DFT results

Crystal; Space group; System; Method; Em (3D) [eV]
3C-SiC; No. 216; interstitial Be diffusion, q=+2; r2SCAN; 2.61